DFT results

| crystal | symmetry | system | method | remark | charge-state -1 relaxation volume, Fermi level pinned to the valence band edge [Å³] | defect relaxation volume in charge state -1 at EF = E_CBM [Å³] | dE_f/dε_∥ ((001) biaxial strain, tension positive, charge state -1, EF = E_VBM) [meV/%] | rate of change of the formation energy with uniaxial-stress tensile strain along [100], q = -1, Fermi energy at the valence band edge, lowest value over orientations [meV/%] | maximum strain derivative of the defect formation energy over orientations, uniaxial tension along [100], charge state -1, Fermi level at the VBM [meV/%] |
|---|---|---|---|---|---|---|---|---|---|
| wurtzite aluminium nitride | P6_3mc | S-Zr pair (SN–ZrAl), in its lowest form at each charge | HSE06 | not checked against measurements | 22.8 | 15.8 | -512 | -200 | -173 |